Computed values

TASK on r2SCAN geometries predicts that crystalline InGaZnO4 (R3m) at a substitutional Ce doping level of 1.4×10²¹/cm³ (Ga-site fraction 11.1%) (periodically doped crystal, Ga and Zn segregated by layer, neutral dopants, cell held at the pristine r2SCAN size and shape, no spin-orbit interaction) (remark: not checked against measurements; dopant states pin the Fermi level, so the carrier count is an estimate) has a mean energy of the third-lowest majority-spin Ce f level in the conduction band (above the valence band edge) of 4.90 eV, a bottom of the third-lowest majority-spin Ce f level in the conduction band (above the valence band edge) of 4.89 eV, a top of the third-lowest majority-spin Ce f level in the conduction band (above the valence band edge) of 4.91 eV, a filling of the third-lowest majority-spin Ce f level in the conduction band of 0.0 % and a share on Ce of the third-lowest majority-spin Ce f level in the conduction band of 97 %.